{"formula": "Sb₄As₂TeSe₃", "sg": "Cm, no. 8", "xc": "HSE06+D3(BJ)", "remark": "doubtful: it includes the strain energy of another functional's geometry", "E_f [eV per atom]": -0.13}
{"formula": "Zr₃S₂Se₄", "sg": "C2/m, no. 12", "xc": "TM", "remark": "doubtful: it includes the strain energy of another functional's geometry", "E_f [eV per atom]": -1.48}
{"formula": "Ga₂Ru₄ScHf₅", "sg": "I4/mmm, no. 139", "xc": "r2SCAN+SOC", "E_f [eV per atom]": -0.69}
{"formula": "Ni8CuAu2", "sg": "C2/m", "xc": "DFT-PBEsol", "E_f [eV per atom]": 0.06}
{"formula": "TiCuCsSe₃", "sg": "P2₁/m, no. 11", "xc": "PET-OMAD-S (machine-learned potential)", "E_f [eV per atom]": -1.01}
{"formula": "HfSe₂", "sg": "R-3m, no. 166", "case": "sheet, 1L nanosheet", "xc": "PET-OMAD-S+D3(BJ) (machine-learned potential)", "E_f [eV per atom]": -1.13}
{"formula": "Sn₂Ni₃Zr₂", "sg": "R3m, no. 160", "xc": "DFT (r2SCAN)", "E_f [eV per atom]": -0.57}
{"formula": "Na₄Sr₂SeS₃", "sg": "Cm, no. 8", "xc": "DFT (LDA)", "remark": "doubtful: it includes the strain energy of another functional's geometry", "E_f [eV per atom]": -1.56}
{"formula": "Au₂RhSr₈", "sg": "C2/m, no. 12", "xc": "DFT-PBEsol", "E_f [eV per atom]": -0.35}
{"formula": "Ir8Te5S7", "sg": "P1", "xc": "PET-OMAD-S+D3(BJ) (machine-learned potential)", "E_f [eV per atom]": -0.20}
{"formula": "Ti3Mo2Si3C8", "sg": "P3m1", "xc": "DFT (r2SCAN)", "E_f [eV per atom]": -0.04}
{"formula": "Sn₂VSe₆", "sg": "R-3, no. 148", "xc": "r2SCAN+D3(BJ)", "remark": "not the ground state; doubtful", "E_f [eV per atom]": -0.49}